Computed values

Calculations on In₆Te₂Se₃S (Cm, no. 8) (-4.5% equibiaxial strain in (010)) with PBE+D3(BJ) yield a lattice constant a of 16.40 Å, a lattice constant b of 4.238 Å, a lattice constant c of 12.04 Å, a density of 5.765 g/cm³, a mean distance to the nearest neighbour of 2.642 Å and a shortest distance from S to its first shell of neighbours of 2.515 Å.

Calculations on Mn₂ScInO₆ (P3̄m1, no. 164) (moments aligned ferromagnetically) with PBEsol yield a lattice constant a of 3.357 Å, a lattice constant c of 11.51 Å, a density of 5.405 g/cm³ and a mean distance to the nearest neighbour of 1.963 Å.

Calculations on NbFePb₂O₆ (P4/mmm, no. 123) (+1.6% equibiaxial strain in (001)) with r2SCAN yield a lattice constant a of 4.050 Å, a lattice constant c of 7.973 Å, a density of 8.369 g/cm³, a mean distance to the nearest neighbour of 2.133 Å, a shortest distance from Fe to its first shell of neighbours of 2.025 Å and a longest distance from Fe to its first shell of neighbours of 2.031 Å. In experiments on unstrained PbNb0.5Fe0.5O3 (alloy, rhombohedral perovskite, R3m), the density is 8.47 g/cm³ (ceramic, 298 K, X-ray density, X-ray diffraction).

With PBEsol, we obtain for ordered In₀.₅Ga₀.₅As (Cm, no. 8) (uniaxial strain ε = -0.8% along [010]) a lattice constant a of 13.77 Å, a lattice constant b of 4.115 Å, a lattice constant c of 7.233 Å, a density of 5.498 g/cm³, a mean distance to the nearest neighbour of 2.496 Å and a shortest distance from As to its first shell of neighbours of 2.448 Å.

With PBE, we obtain for Ga₂Pt₂TiSr (Imm2, no. 44) (at a pressure of 1 GPa) a lattice constant a of 3.796 Å, a lattice constant b of 8.548 Å, a lattice constant c of 7.334 Å, a density of 9.282 g/cm³, a mean distance to the nearest neighbour of 2.679 Å and a shortest distance from Sr to its first shell of neighbours of 3.130 Å.

With PBE, we obtain for Mo3Fe2C (P4132) a lattice constant a of 6.727 Å.

Calculations on ordered Sn₀.₅Si₀.₅C (P6₃mc, no. 186) (uniaxial strain ε = -1.5% along [0001]) with PBE yield a lattice constant a of 3.349 Å, a lattice constant c of 10.88 Å, a density of 5.368 g/cm³, a mean distance to the nearest neighbour of 1.957 Å, a shortest distance from C to its first shell of neighbours of 1.854 Å and a longest distance from C to its first shell of neighbours of 2.191 Å.

Calculations on ordered W₀.₅Mo₀.₅S₂ (R3m, no. 160) (uniaxial strain ε = +1.5% along [11̄00]) with PBE+D3(BJ) yield a lattice constant a of 3.188 Å, a lattice constant c of 35.96 Å, a density of 6.483 g/cm³, a mean distance to the nearest neighbour of 2.403 Å, a shortest distance from W to its first shell of neighbours of 2.406 Å and a longest distance from W to its first shell of neighbours of 2.419 Å.

With PBEsol, we obtain for Cu3In2AlO6 (C2/m) (+1% biaxial strain in the (001) plane) a lattice constant a of 11.67 Å, a lattice constant b of 3.168 Å, a lattice constant c of 9.281 Å, a density of 6.004 g/cm³, a mean distance to the nearest neighbour of 1.900 Å and a shortest distance from Al to its first shell of neighbours of 1.903 Å.

Calculations on VTi₃Si₂Ge₂ (Pmmm, no. 47) (-1.6% equibiaxial strain in (001)) with r2SCAN yield a lattice constant a of 3.522 Å, a lattice constant b of 4.367 Å, a lattice constant c of 7.585 Å, a density of 5.636 g/cm³, a mean distance to the nearest neighbour of 2.575 Å and a shortest distance from V to its first shell of neighbours of 2.552 Å.

Calculations on Ge2STe (Pm) (+0.8% biaxial strain in the (100) plane) with PBE yield a lattice constant a of 4.356 Å, a lattice constant b of 4.036 Å, a lattice constant c of 6.068 Å, a density of 4.779 g/cm³, a mean distance to the nearest neighbour of 2.562 Å and a shortest distance from Te to its first shell of neighbours of 2.844 Å.

Calculations on Sn₃TiS₄Se₄ (P3m1, no. 156) (-1.5% equibiaxial strain in (0001)) with PBE+D3(BJ) yield a lattice constant a of 3.628 Å, a lattice constant c of 23.92 Å, a density of 5.165 g/cm³, a mean distance to the nearest neighbour of 2.588 Å, a shortest distance from Se to its first shell of neighbours of 2.604 Å and a longest distance from Se to its first shell of neighbours of 2.676 Å.

With rev-vdW-DF2, we obtain for GeSi3C3Sn (P3m1) a lattice constant a of 3.218 Å, a lattice constant c of 25.40 Å, a density of 4.544 g/cm³, a mean distance to the nearest neighbour of 2.002 Å, a shortest distance from Sn to its first shell of neighbours of 2.052 Å and a longest distance from Sn to its first shell of neighbours of 2.270 Å.

Calculations on δ-WN (P-6m2) (+2% biaxial strain in the (0001) plane) with LDA yield a lattice constant a of 2.883 Å, a lattice constant c of 2.816 Å, a density of 16.20 g/cm³, a mean distance to the nearest neighbour of 2.180 Å, a shortest distance from N to its first shell of neighbours of 2.180 Å and a longest distance from N to its first shell of neighbours of 2.180 Å. In the lab, WN (hexagonal, WC type (Bh), P-6m2) shows a = 2.893, c = 2.826 Å (possibly oxygen-containing). In the lab, unstrained WN (hexagonal, P-6m2) shows a density of 15940 kg/m³.

Calculations on ordered FeAs₀.₅Sb₀.₅ (Amm2, no. 38) (+2% equibiaxial strain in (001)) with PBEsol yield a lattice constant a of 5.074 Å, a lattice constant b of 11.57 Å, a lattice constant c of 6.242 Å, a density of 8.385 g/cm³, a mean distance to the nearest neighbour of 2.422 Å and a shortest distance from As to its first shell of neighbours of 2.344 Å.

Calculations on ordered SnS₀.₅Te₀.₅ (Pm, no. 6) with PBEsol yield a lattice constant a of 4.445 Å, a lattice constant b of 4.232 Å, a lattice constant c of 6.206 Å, a density of 5.684 g/cm³, a mean distance to the nearest neighbour of 2.759 Å and a β of the conventional cell of 96.45 °.